DFT results

- In3AlGa2P3As3 (Cm), (010) surface, 18.3 Å film: HSE06@PBE conduction band minimum below the vacuum level 3.78 eV
- Si7Ge (Cm), neutral missing Ge atom (VGe), 32-atom supercell, Si-rich conditions: MS2 (remark: doubtful: it includes the strain energy of another functional's geometry) defect formation energy 3.63 eV
- Ga5InTe6 (Cm): SevenNet-0+D3(BJ) (machine-learned potential) cell volume per atom 30.4 Å³ per atom
- AlIn3O6 (R3): PBE+D3(BJ) CBM effective mass 0.20 m_e
- CoIrSi2 (P21): DFT (PBEsol) lattice parameter a 4.562 Å, cell length b 4.594 Å, lattice constant c 4.579 Å
- IrRhPd2 (C2/m), (010) surface, 5.4 Å film: DFT (PBEsol) average DOS within approximately ±0.2 eV of the Fermi level 1.755 states/eV per atom
- wurtzite BeO (P63mc), neutral missing Be atom (VBe), 36-atom supercell, Be-rich conditions: DFT (PBEsol) defect formation energy 8.83 eV
- PdBaLiH3 (P63/mmc): DFT (PBE) ε∞ (isotropic average) 6.673, orientationally averaged refractive index in the long-wavelength limit 2.583
- ScCu2N2I(100) (I-4m2), 8.1 Å thick film: DFT (PBE) work function φ 4.99 eV
- Ga2InScO6 (P-3m1), neutral missing O atom (VO) (next to 1 Ga and 3 In), vs. pure elements, 30 atoms/cell: DFT (PBEsol) defect formation energy 4.38 eV
- SnGeSeTe (Pmc21): rev-vdW-DF2 lattice parameter a 4.138 Å, cell length b 4.735 Å, lattice constant c 11.42 Å, mass density 5.908 g/cm^3, mean nearest-neighbour distance 2.730 Å, average interlayer spacing 5.708 Å
- MoGe2(100) (Pnma), 12.6 Å thick film: DFT (PBE) work function φ 4.60 eV
- Nb2S3Se (P3m1), neutral missing Nb atom (VNb) (next to 3 S and 3 Se), 24-atom simulation cell: PBE+D3(BJ) (remark: doubtful) average DOS within approximately ±0.4 eV of the Fermi level 0.541 states/eV per atom
- InScN2 (R3m): rev-vdW-DF2 CBM effective mass 0.21 m_e
- TiCrV2O8 (C2/m): DFT (PBE) highest spin moment of any atom 2.357 μ_B
- GeSi3 (Pmma), (110) surface, 6.9 Å film, hydrogen-capped: r2SCAN meta-GGA film thickness t between the outermost non-hydrogen atom centers 5.376 Å, minimum pair distance r_min (H atoms omitted) 2.336 Å